We ran HSE06 hybrid DFT on monoclinic YInS₃ (P2₁/m, #11) and found that its average volume per atom is 28.3 Å³ per atom.

When tetragonal Cu₂HgO₄ (I4₁/a, #88) is calculated with r2SCAN meta-GGA, the enthalpy of formation is -0.56 eV per atom.